HgMg4S5 (I-4m2) by PBEsol → formation energy -1.17 eV per atom
Cd3Zn2S3Se2 (R3m) by DD-r²SCANH → calculated minimum direct band gap 2.612 eV
TiRhPtIn (I-4m2) by PBEsol (remark: without LO-TO splitting) → highest-frequency Γ mode without LO–TO splitting 249 cm⁻¹
CdZrGeO5 (C2/c) by LDA → calculated minimum direct band gap 2.787 eV